DFT results

The band of the O-H stretch of OH bonded to Hf (the 2nd highest in wavenumber of 3 such; one mode per cell) at the reacting site before the step Hf-O-H* + ZrCl4 → Hf-O-ZrCl3* + HCl (earlier: HfCl4 binds at O-H and loses Cl as HCl, then H2O replaces the grafted group's Cl with OH, releasing HCl (three times)) on α-cristobalite SiO2(101) slab bearing 4.9 single silanols (≡Si-OH) per square nanometer of surface (cell area 1.6 nm²) was studied in rev-vdW-DF2 (remark: such values missed their lab check in r2SCAN+rVV10), where its harmonic wavenumber equals 3728 cm-1.
Within ωB97M-V//r2SCAN+rVV10, the reaction SiH2(g) + H* → SiH3* (insertion in a surface bond) at a surface C atom on H-covered (000-1) surface of 4H-SiC (0.98 nm² surface cell) (remark: not checked against measurements) is found to have an energy barrier measured from the adsorbed state of 0.68 eV and an Ea,rev of 3.16 eV.
Within harmonic transition-state theory on RPBE//rev-vdW-DF2, the reaction Al(EtCp)I* → Al(EtCp)* + I* on Al/Ni-terminated NiAl(110) (remark: no saddle was found on the path) is found to have a 300 °C reverse rate constant per site at unit coverages, log10(k/s⁻¹) of 7.3.
the product complex of the gas-phase protolysis Co(acac)2 + HCl → Co(acac)Cl + Hacac (quartet; Hacac: acetylacetone (enol), acac: acetylacetonate) was studied in ωB97X-D3(BJ), where its Co-O bond length (bond that breaks during the reaction) equals 2.06 Å, its Co-O Mayer bond order (bond broken by the reaction) equals 0.28, its H-Cl bond length (bond that breaks during the reaction) equals 4.69 Å, its H-Cl Mayer bond order (bond broken by the reaction) equals 0.00, its d(Co–Cl) for the bond formed by the reaction equals 2.21 Å and its cobalt-chlorine bond order from Mayer analysis for the bond that the reaction forms equals 0.83.
Within r2SCAN, N trapped at a vacancy in V [Im-3m] (N next to 5 V) (remark: run without spin, though r2SCAN would give the crystal moments) is found to have a closest N-V contact of 1.94 Å and an off-center displacement of N from the vacancy at the nearest ideal V site of 1.47 Å.
An O atom (bonded to 4 In; 3.09 Å from the defect) at an O vacancy holding one H (charge -1; as H on metal; the missing O was bonded to 2 In and 1 Ga; nearest metals Ga at 2.0 Å, In at 2.6 Å, In at 2.9 Å, Ga at 2.9 Å and Zn at 3.3 Å) in amorphous InGaZnO4 of low density (5.53 g/cm³) was studied in LAK on r2SCAN geometries (remark: such values missed their lab check; a learned potential made the glass; metals trap two of the electrons, and in HSE06 such forms are almost never as stable as charge +1), where its C_Q (e²qQ/h) of ¹⁷O equals -2.13 MHz.
P42/nmc-phase ZrO2 whose cation sites are 12.5% Y and whose O sites are 3.12% vacant, the vacancies compensating the dopant (lattice-matched to the polar phase's (111) plane under 0% biaxial strain, own minimum-energy orientation, cation disorder from a single Zr28Y4O62 SQS) was studied in LDA (remark: the same calculation in r2SCAN+rVV10 missed its lab check), where its one third of the trace of the static dielectric tensor at fixed strain equals 33.0, its static relative permittivity perpendicular to the film plane, strain held fixed, 4-fold axis inclined about 55° to the normal equals 29.8, its lowest principal static dielectric constant at constant strain equals 28.6, its middle principal static relative permittivity at fixed strain equals 31.8 and its largest principal static relative permittivity ε^S equals 38.6.
An O atom (bonded to 3 In and 1 Zn; 3.25 Å from the defect) at an O vacancy (charge 0; the missing O was bonded to 3 In and 1 Zn; nearest metals In at 1.2 Å, Zn at 2.1 Å, In at 2.3 Å, In at 3.1 Å and In at 3.2 Å) in amorphous In-Zn oxide (In:Zn = 1:2) was studied in HSE06 on r2SCAN geometries (remark: such values missed their lab check; a learned potential made the glass; the structure isn't a minimum in HSE06), where its C_Q (e²qQ/h) of ¹⁷O equals -2.49 MHz.